Computed values

CuYS2 (space group P3m1) / GGA-PBEsol / mean width of the phonons, as a share of their frequency, at 300 K by the Boltzmann equation in PBEsol: 2.3 % / lattice thermal conductivity in PBEsol at 300 K in the worst direction: 4.62 W/(m K) / ratio of the lattice thermal conductivity in PBEsol at 300 K in the best direction to that in the worst: 1.2 / lattice thermal conductivity in its best direction at 300 K by the Boltzmann equation in PBEsol: 5.49 W/(m K) / free path beyond which half of the heat is carried at 300 K by the Boltzmann equation in PBEsol: 62.6 nm / mean lattice thermal conductivity with one isotope of each element at 300 K by the Boltzmann equation in PBEsol: 5.22 W/(m K)